Computed values

Formula; Case; Theory; Remark; Result
interstitial H in amorphous InGaZnO4 (cooled at 3 K/ps); mean over sites; HISS + transition-state theory with r2SCAN prefactors; "a learned potential made the glass; not checked against measurements; in r2SCAN it would probably ionise first at some sites"; "log10 of the lowest-barrier hop's rate per second (charge -1, H moves among the metals, at 100 °C) 3.2; log10 of the lowest-barrier hop's rate per second (charge -1, H moves among the metals, at 250 °C) 6.0; log10 of the lowest-barrier hop's rate per second (charge -1, H moves among the metals, at 400 °C) 7.6"
an interstitial H2 molecule in amorphous In-Zn oxide (In:Zn = 1:2); mean over sites beside voids; r2SCAN + transition-state theory; "a learned potential made the glass; not checked against measurements"; "log10 of the lowest-barrier hop's rate per second (charge 0, from H2 to one H on metal and a hydroxyl, at 100 °C) 7.5; log10 of the lowest-barrier hop's rate per second (charge 0, from H2 to one H on metal and a hydroxyl, at 250 °C) 8.8; log10 of the lowest-barrier hop's rate per second (charge 0, from H2 to one H on metal and a hydroxyl, at 400 °C) 9.5"
O vacancy capturing one H in amorphous Ga-Zn-O (Ga:Zn = 1:1); average over sites; r2SCAN + transition-state theory; "a learned potential made the glass; not checked against measurements"; "log10 of the lowest-barrier hop's rate per second (charge +1, H moves among the metals, at 100 °C) -11.2; log10 of the lowest-barrier hop's rate per second (charge +1, H moves among the metals, at 250 °C) -4.2; log10 of the lowest-barrier hop's rate per second (charge +1, H moves among the metals, at 400 °C) -0.3"
single hydrogen atom at an oxygen vacancy site in amorphous In-Ga-Zn oxide, cation ratio In:Ga:Zn = 4:1:1; average over sites; HSE06 + transition-state theory with r2SCAN prefactors; "a learned potential made the glass; not checked against measurements; in r2SCAN it would probably ionise first at some sites"; "log10 of the lowest-barrier hop's rate per second (charge +1, H moves among the metals, at 100 °C) -8.0; log10 of the lowest-barrier hop's rate per second (charge +1, H moves among the metals, at 250 °C) -1.8; log10 of the lowest-barrier hop's rate per second (charge +1, H moves among the metals, at 400 °C) 1.6"
missing oxygen atom in amorphous In-Ga-Zn oxide with In, Ga and Zn in the atomic ratio 10:1:1; average over sites; HISS + transition-state theory with r2SCAN prefactors; "a learned potential made the glass; not checked against measurements"; "log10 of the lowest-barrier hop's rate per second (charge +2, the vacancy moves, at 100 °C) 5.3; log10 of the lowest-barrier hop's rate per second (charge +2, the vacancy moves, at 250 °C) 7.5; log10 of the lowest-barrier hop's rate per second (charge +2, the vacancy moves, at 400 °C) 8.8"
interstitial H in amorphous In-Ga-Zn oxide (In:Ga:Zn = 3:2:1); mean over sites; HISS + transition-state theory with r2SCAN prefactors; "a learned potential made the glass; not checked against measurements; in r2SCAN it would probably ionise first at some sites"; "log10 of the lowest-barrier hop's rate per second (charge -1, H moves among the metals, at 100 °C) 2.2; log10 of the lowest-barrier hop's rate per second (charge -1, H moves among the metals, at 250 °C) 5.2; log10 of the lowest-barrier hop's rate per second (charge -1, H moves among the metals, at 400 °C) 7.0"
single hydrogen atom at an oxygen vacancy site in amorphous In-Ga-Zn oxide, cation ratio In:Ga:Zn = 1:1:4; average over sites; HSE06 (relaxed in HSE06) + transition-state theory with r2SCAN prefactors; "a learned potential made the glass; not checked against measurements; in r2SCAN it would probably ionise first at some sites"; "log10 of the lowest-barrier hop's rate per second (charge +1, from H on metal to a hydroxyl, at 100 °C) -3.7; log10 of the lowest-barrier hop's rate per second (charge +1, from H on metal to a hydroxyl, at 250 °C) 1.1; log10 of the lowest-barrier hop's rate per second (charge +1, from H on metal to a hydroxyl, at 400 °C) 3.9"
V_O+2H complex in a-GaZnO (Ga:Zn = 1:2); average over sites; r2SCAN + transition-state theory; "a learned potential made the glass; not checked against measurements"; "log10 of the lowest-barrier hop's rate per second (charge 0, from two H on metals to H2, at 100 °C) -5.0; log10 of the lowest-barrier hop's rate per second (charge 0, from two H on metals to H2, at 250 °C) 0.2; log10 of the lowest-barrier hop's rate per second (charge 0, from two H on metals to H2, at 400 °C) 3.1"
single H2 molecule in an interstitial position in amorphous 5:1 Ga-Zn oxide; void-adjacent site average; HSE06 + transition-state theory with r2SCAN prefactors; "a learned potential made the glass; not checked against measurements"; "log10 of the lowest-barrier hop's rate per second (charge 0, from H2 to one H on metal and a hydroxyl, at 100 °C) 0.6; log10 of the lowest-barrier hop's rate per second (charge 0, from H2 to one H on metal and a hydroxyl, at 250 °C) 3.8; log10 of the lowest-barrier hop's rate per second (charge 0, from H2 to one H on metal and a hydroxyl, at 400 °C) 5.6"
interstitial H in a non-crystalline In-Ga-Zn mixed oxide (In:Ga:Zn = 4:2:3 by moles of metal); average over sites; HSE06 (relaxed in HSE06) + transition-state theory with r2SCAN prefactors; "a learned potential made the glass; not checked against measurements"; "log10 of the lowest-barrier hop's rate per second (charge +1, the proton moves to another O, at 100 °C) 5.1; log10 of the lowest-barrier hop's rate per second (charge +1, the proton moves to another O, at 250 °C) 7.3; log10 of the lowest-barrier hop's rate per second (charge +1, the proton moves to another O, at 400 °C) 8.6"
interstitial H2 molecule in 1:1:2 amorphous In-Ga-Zn oxide (ratio In:Ga:Zn); void-adjacent site average; HISS + transition-state theory with r2SCAN prefactors; "a learned potential made the glass; not checked against measurements"; "log10 of the lowest-barrier hop's rate per second (charge 0, from H2 to one H on metal and a hydroxyl, at 100 °C) 4.7; log10 of the lowest-barrier hop's rate per second (charge 0, from H2 to one H on metal and a hydroxyl, at 250 °C) 6.7; log10 of the lowest-barrier hop's rate per second (charge 0, from H2 to one H on metal and a hydroxyl, at 400 °C) 7.8"
single H2 molecule in an interstitial position in amorphous 1:1 In-Ga oxide; void-adjacent site average; HSE06 (relaxed in HSE06) + transition-state theory with r2SCAN prefactors; "a learned potential made the glass; not checked against measurements"; "log10 of the lowest-barrier hop's rate per second (charge 0, from H2 to one H on metal and a hydroxyl, at 100 °C) 5.0; log10 of the lowest-barrier hop's rate per second (charge 0, from H2 to one H on metal and a hydroxyl, at 250 °C) 7.0; log10 of the lowest-barrier hop's rate per second (charge 0, from H2 to one H on metal and a hydroxyl, at 400 °C) 8.1"
O vacancy holding two H in amorphous In-Ga-Zn oxide (In:Ga:Zn = 2:1:1); average over sites; HSE06 (relaxed in HSE06) + transition-state theory with r2SCAN prefactors; "a learned potential made the glass; not checked against measurements"; "log10 of the lowest-barrier hop's rate per second (charge 0, H moves among the metals, at 100 °C) 6.0; log10 of the lowest-barrier hop's rate per second (charge 0, H moves among the metals, at 250 °C) 8.1; log10 of the lowest-barrier hop's rate per second (charge 0, H moves among the metals, at 400 °C) 9.2"
single hydrogen atom at an oxygen vacancy site in a-Ga2O3; average over sites; HSE06 + transition-state theory with r2SCAN prefactors; "a learned potential made the glass; not checked against measurements"; "log10 of the lowest-barrier hop's rate per second (charge +1, H moves among the metals, at 100 °C) -8.4; log10 of the lowest-barrier hop's rate per second (charge +1, H moves among the metals, at 250 °C) -2.1; log10 of the lowest-barrier hop's rate per second (charge +1, H moves among the metals, at 400 °C) 1.3"